| formula | symmetry | case | functional | remark | ⁹¹Zr Fermi contact term A_iso [MHz] |
|---|---|---|---|---|---|
| HfZrO4 | Pc | W on Hf's site next to Y on Zr's site, polar orthorhombic phase, Hf and Zr in alternate (001) planes, charge -1, spin 1, about C1 symmetry, nucleus: Zr with 7 O at 2.04 to 2.25 Å, 3.44 Å from the atom with the most spin | PBEsol on HSE06 geometries | hardly checked against measurements for such a metal; the isotropic part is numerically unsure by about 3 MHz; the isotropic part lacks core polarization | -7.56 |
| monoclinic ZrO2 | - | La_Zr–V_O pair, charge +2, spin 1/2, on the O site with 3 Zr at a mean 2.09 Å, about C1 symmetry, nucleus: Zr with 7 O at 2.07 to 2.22 Å, 4.37 Å from the atom with the most spin | HSE06 hybrid DFT | the isotropic part is numerically unsure by about 3 MHz; the isotropic part lacks core polarization | -4.06 |